compound & system & theory & remark & result \\
\hline
amorphous In-Ga-Zn-O (In:Ga:Zn = 1:3:6) & O atom (bonded to 1 In, 1 Ga and 1 Zn; 3.37 Å from the defect) at interstitial H (charge +1; as a hydroxyl; nearest metals Zn at 2.3 Å, Zn at 2.4 Å, Zn at 2.8 Å, Zn at 2.9 Å and In at 2.9 Å) & LAK on r2SCAN geometries & such values missed their lab check; a learned potential made the glass & ¹⁷O quadrupole coupling C_Q (eQV_zz/h) 3.14 MHz \\
amorphous In-Ga-Zn-O (In:Ga:Zn = 2:3:1) & O atom (neighbours Ga at 1.84 Å (which has 4 O), Ga at 1.95 Å (4 O), In at 2.12 Å (6 O); 2.35 Å from the defect) at interstitial H (charge -1; as H on metal; nearest metals Zn at 1.6 Å, Ga at 1.7 Å, Ga at 3.2 Å, Ga at 3.5 Å and Zn at 3.6 Å) & LAK on r2SCAN geometries & such values missed their lab check; a learned potential made the glass; usually not the lowest form at this charge & ¹⁷O quadrupole coupling C_Q (eQV_zz/h) 5.70 MHz; electric-field-gradient (EFG) asymmetry η 0.51 \\
non-crystalline In-Ga oxide of metal composition In:Ga = 1:5 & O atom (bonded to 1 In and 2 Ga at 1.87 to 2.10 Å), pristine, quenched model 5 & r²SCAN & such values missed their lab check; a learned potential made the glass & ¹⁷O quadrupole coupling C_Q (eQV_zz/h) 5.06 MHz; electric-field-gradient (EFG) asymmetry η 0.25 \\
non-crystalline In-Ga oxide of metal composition In:Ga = 2:1 & O atom (bonded to 1 In and 2 Ga; to 2 In and 2 Ga without the defect; 2.84 Å from the defect) at an O vacancy holding one H (charge +1; as H on metal; the missing O was bonded to 1 In and 2 Ga; nearest metals Ga at 1.8 Å, Ga at 2.0 Å, In at 2.6 Å, In at 3.3 Å and In at 3.3 Å) & LAK on r2SCAN geometries & such values missed their lab check; a learned potential made the glass & ¹⁷O quadrupole coupling C_Q (eQV_zz/h) 3.87 MHz \\